formula & case & theory & remark & core-level O 1s binding-energy shift (relative to its element's mean in the defect-free film) [eV] \\
\hline
amorphous InGaZnO_x (In/Ga/Zn molar ratio 2/1/3) & O atom (of a hydroxyl; neighbours Zn at 2.16 Å (which has 6 O), In at 2.19 Å (5 O), Zn at 2.28 Å (5 O); H at 0.974 Å; 0.97 Å from the defect) at interstitial H (charge -1; as a hydroxyl; nearest metals Zn at 2.5 Å, Zn at 2.5 Å, Zn at 2.6 Å, In at 2.7 Å and In at 2.7 Å) & HSE06 ΔSCF on r2SCAN geometries & a learned potential made the glass; metals trap two of the electrons, and in HSE06 such forms are almost never as stable as charge +1; includes a lasting rearrangement of the glass; without the cell's charged background, about 0.2 eV higher per unit of positive charge & 0.82 \\